DFT results

Task: estimate the PBEsol result for a CoNi2Cu(100) slab (I4/mmm) (3.5 Å thick film).
Answer: work function Φ 4.95 eV

Q: What does HSE06 give for Cd substituting for Mg (15-fold site) in CaMg6Zn6 (P6/mmm) (1 in 18)?
A: The average DOS within approximately ±0.4 eV of the Fermi level is 0.270 states/eV per atom.

Q: What does HSE06 give for CeHg (Pm-3m)?
A: The magnetic moment is 0.87 μB/atom.

Q: What does HSE06+D3(BJ) give for NbTe5 (Cmcm)?
A: The calculated VBM–CBM gap is 0.00 eV.

Task: estimate the MACE-MPA-0 (machine-learned potential) result for the (10-10) surface of Pd3Cu (P63/mmc) (9.3 Å film).
Answer: γ_surf 1.35 J m⁻²

Task: estimate the r2SCAN result for the (10-10) surface plane of KCrS2 (potassium chromium disulfide) (P-3m1) (9.3 Å thick film).
Answer: magnetic moment 0.75 μB/atom

Task: estimate the PBEsol+D3(BJ) result for a HgZn4S4Se(010) slab (Imm2) (7.8 Å thick film).
Answer: calculated minimum vertical band gap 1.710 eV

Task: estimate the PBEsol result for Fe5Si (P-3m1).
Answer: average volume per atom 10.7 Å³ per atom

Task: estimate the HSE06 result for an Ag2TeS3(010) slab (Cc) (5.7 Å thick film).
Answer: calculated VBM–CBM gap 2.57 eV

Task: estimate the PBEsol result for a SnZnO2(001) slab (P-1) (13.3 Å thick film).
Answer: γ_surf 0.32 J m⁻²

Q: What does PBEsol give for Ba5Sr3Ca2Zn2 (Imm2)?
A: The polycrystalline longitudinal sound velocity is 2.711 km/s, the vt (polycrystal) is 1.595 km/s and the Debye characteristic temperature from elastic data is 148.6 K.

Q: What does HSE06 give for a neutral Si vacancy (V_{Si}) (site 3 of 7) in Ge3Si13 (P1) (in the silicon-rich limit, using a cell of 32 atoms) (remark: doubtful: it includes the strain energy of another functional's geometry)?
A: The ΔEf is 4.00 eV.

Q: What does MS-B86bl give for the (110) surface of AgInSn2 (P4/mmm) (9.3 Å film) (remark: doubtful: it includes the strain energy of another functional's geometry)?
A: The γ_surf is 0.38 J m⁻².

Task: estimate the HISS result for Ta5Mo4 (P-3m1).
Answer: average DOS within approximately ±0.4 eV of the Fermi level 0.642 states/eV per atom

Q: What does PBEsol give for Hg2Zn6S6TeSe (Pm)?
A: The calculated VBM–CBM gap is 0.00 eV.

Q: What does rVV10 give for a two-dimensional (2D) nanosheet of TeAsCl (P3m1) (layer count 1)?
A: The direction-averaged hole mass mh (harmonic mean) is 0.998 mₑ.